Simulation summary

Cs2AgCuO4 (Amm2), (010) surface, 13.0 Å film by LDA => EA 3.16 eV
RbPS3(1 1 0) (Immm, orthorhombic), 21.4 Å thick by LDA => EA 3.53 eV
Ge3SSeTe(0 1 0) (Cm, monoclinic), 7.9 Å thick by HSEsol => EA 4.03 eV
FrK2H3 (francium potassium hydride) (P-3m1, trigonal), (11-20) face, 4.1 Å thick by r2SCAN => EA 0.57 eV
Mg2Pb3S4Se(11-20) (R-3m, rhombohedral), 8.0 Å thick by PBEsol (remark: doubtful: the cells may differ in a second way, such as a distortion that only some of them made, so their differences needn't come from the stated change) => EA 3.39 eV
Sn3TeSe8, isolated sheet by rVV10 => EA 5.32 eV
RhAsTe (P213), (001) surface, 15.4 Å film by PBEsol => EA 4.78 eV
HgZnS2 (mercury zinc sulfide) (Cm, monoclinic), (0 1 0) face, 7.9 Å thick by GAM => EA 4.25 eV
ScTaN2 (P63/mmc), (11-20) surface, 6.1 Å film by r2SCAN => EA 3.47 eV
Sr2TeBr2(11-20) (P-3m1, trigonal), 7.1 Å thick by r2SCAN => EA 1.93 eV
Cs3F2Cl(10-10) (P-3m1, trigonal), 11.4 Å thick by r²SCAN+D4 => EA 0.85 eV
Bi3SbS6 (Cmc21), (110) surface, 8.5 Å film by N12 => EA 3.45 eV
CsIrS2 (P63/mmc), (11-20) surface, 9.4 Å film by r²SCAN+D3(BJ) => EA 2.33 eV
Sn4GeS5Se5, neutral selenium-on-sulfur antisite defect (site 4 of 5) in a sheet, 30-atom supercell by N12 (remark: doubtful) => EA 5.37 eV
SrO4Cl2 (Ccce, orthorhombic), isolated sheet, layer number N = 1 by HSE06+D3 => EA 0.87 eV
BeZn2SeTe2(11-20) (P3m1, trigonal), 4.1 Å thick by HSE06 => EA 2.63 eV
CuSnSbSe3(0 1 0) (P21/m, monoclinic), 8.0 Å thick by PBEsol => EA 4.41 eV
Sn3S4Se2 (C2/m, monoclinic), isolated sheet, layer count 2 by rev-vdW-DF2 => EA 5.51 eV
SnPS3, isolated sheet by PBEsol => EA 4.09 eV
RbAgO2 (rubidium silver oxide) (C2/c, monoclinic), (1 0 0) face, 9.8 Å thick by HISS => EA 4.28 eV
HfPt2S3Se3 (Cm, monoclinic), isolated sheet, layer count 2 by vdW-DF-C09 (remark: doubtful) => EA 5.12 eV
CuAl2AsSe2(1 0 0) (I-4m2, tetragonal), 3.9 Å thick by PBEsol => EA 4.04 eV
FrNaH2 (francium sodium hydride) (P4/nmm, tetragonal), (1 0 0) face, 18.0 Å thick by r2SCAN => EA 0.76 eV
HgI2, neutral Hg vacancy in a sheet, 24-atom cell by r²SCAN+rVV10 (remark: doubtful) => EA 4.66 eV